First-principles data

[DFT-HSE06] wurtzite aluminum nitride, (Sc_Al + Hf_Al) complex, charge 0, spin 1/2, about C1 symmetry, nucleus: N with 2 Al at 1.83 to 1.85 Å, 1 Hf at 2.02 Å and 1 Sc at 2.07 Å, 2.07 Å from the atom with the most spin: ¹⁴N isotropic hyperfine coupling constant = 0.15 MHz, ¹⁴N anisotropic hyperfine constant b (A∥ = a + 2b) = 1.80 MHz, ¹⁴N NQCC = 0.95 MHz, EFG asymmetry parameter η = 0.04, N↑ − N↓ in the atom's Voronoi cell = 0.049 electrons, local p-channel spin population (PAW-sphere projection) = 0.008 electrons